Computed values

| Formula | Space group | Method | ΔHf [eV/atom] |
|---|---|---|---|
| CrNbO4 | Pmn21 | DFT-PBEsol | -2.27 |